With PET-OMat-S (machine-learned potential), we obtain for Bi5Se8 (F-43m) (remark: without LO-TO splitting) an ω_max(Γ) of 161 cm^-1. With r2SCAN, we obtain for MnCo4Ga5 (P4/mmm) (remark: doubtful; without LO-TO splitting) an ω_max(Γ) of 257 cm^-1. With PET-MAD-S 1.6 (machine-learned potential), we obtain for Sc2ZrN3 (P-3m1) (remark: without LO-TO splitting) an ω_max(Γ) of 581 cm^-1. Calculations on Ga3SeS2 (Cm) with rVV10 (remark: without LO-TO splitting) yield an ω_max(Γ) of 332 cm^-1. Calculations on Pb4GeTe5 (I4) with PET-MAD-S 1.6 (machine-learned potential) (remark: without LO-TO splitting) yield an ω_max(Γ) of 142 cm^-1. With PBEsol, we obtain for CaPt2GaSi (P4/nmm) (remark: without LO-TO splitting) an ω_max(Γ) of 382 cm^-1. Calculations on CaNiGa4 (Pmma) with PBEsol (remark: without LO-TO splitting) yield an ω_max(Γ) of 322 cm^-1. With PBEsol, we obtain for Pt3Ag5 (P4/mmm) (remark: without LO-TO splitting) an ω_max(Γ) of 186 cm^-1. With PBEsol, we obtain for K2PdS2 (Cmc21) (remark: without LO-TO splitting) an ω_max(Γ) of 327 cm^-1. With PBEsol, we obtain for KRhTe2 (R3m) (remark: without LO-TO splitting) an ω_max(Γ) of 203 cm^-1. Calculations on LaRu2B2 (Fddd) with PET-OMAD-S (machine-learned potential) (remark: without LO-TO splitting) yield an ω_max(Γ) of 714 cm^-1. Calculations on FePdAl2 (P4/mmm) with SevenNet-l3i5 (machine-learned potential) (remark: without LO-TO splitting) yield an ω_max(Γ) of 390 cm^-1. With PBEsol, we obtain for Ta5W4 (I4/mmm) (remark: without LO-TO splitting) an ω_max(Γ) of 186 cm^-1. With SevenNet-0 (machine-learned potential), we obtain for Ag5Cu4 (P-3m1) (remark: without LO-TO splitting) an ω_max(Γ) of 248 cm^-1. Calculations on LaYRuCu (F-43m) with PBEsol (remark: without LO-TO splitting) yield an ω_max(Γ) of 154 cm^-1. With PET-OMAD-S (machine-learned potential), we obtain for HfAuIn (Cmcm) (remark: without LO-TO splitting) an ω_max(Γ) of 161 cm^-1. Calculations on Ti8In (I4/mmm) with PET-MAD-S 1.6 (machine-learned potential) (remark: without LO-TO splitting) yield an ω_max(Γ) of 264 cm^-1. With LDA, we obtain for YRhAu2 (I4/mmm) (remark: without LO-TO splitting) an ω_max(Γ) of 197 cm^-1. With PBEsol, we obtain for TiTaMo4 (Cmmm) (remark: without LO-TO splitting) an ω_max(Γ) of 269 cm^-1. Calculations on Co5Cu2 (Immm) with PBEsol (remark: without LO-TO splitting) yield an ω_max(Γ) of 279 cm^-1. Calculations on RbKCd2As2 (P-3m1) with MACE-MPA-0 (machine-learned potential) (remark: without LO-TO splitting) yield an ω_max(Γ) of 183 cm^-1. Calculations on CdHg3S2Te2 (R3m) with PBEsol (remark: without LO-TO splitting) yield an ω_max(Γ) of 264 cm^-1. Calculations on MgV2Se4 (C2/m) with PET-OMat-S (machine-learned potential) (remark: without LO-TO splitting) yield an ω_max(Γ) of 333 cm^-1. With SevenNet-0 (machine-learned potential), we obtain for Ag8Cu (C2/m) (remark: without LO-TO splitting) an ω_max(Γ) of 174 cm^-1.